{"formula": "TaWN", "sg": "P4/nmm", "case": "neutral tantalum vacancy (VTa)", "xc": "r²SCAN", "change of the net moment by a vacancy [μB]": 0.00}